DFT results

1. OH-covered monoclinic HfO2(-111) (2.3 terminal OH nm⁻², 2.3 bridging OH nm⁻²), band of the Hf-O stretch of O bonded to Hf and Si (mixed with the antisymmetric Hf-O stretch of O bonded to three Hf and Si; Si-O stretch of O bonded to three Hf and Si; one mode per cell) at the reacting site after the step O-H* + Si(nPr)Cl3 → O-Si(nPr)Cl2* + HCl, 1.3 nm² cell: GGA-PBEsol (remark: such values missed their lab check in r2SCAN+rVV10; the product may have lower forms) harmonic vibrational frequency 595 cm-1